DFT results

Within DFT (r2SCAN), the (31-4) face of Al2O5Si (C2/c, No. 15) is found to have a surface energy of 1.6 J/m².

CCaO3 (P21/c, No. 14) was studied in DFT (r2SCAN), where its bulk modulus equals 108 GPa. As measured, CCaO3 (calcite, R-3c) has a bulk modulus of 71 GPa.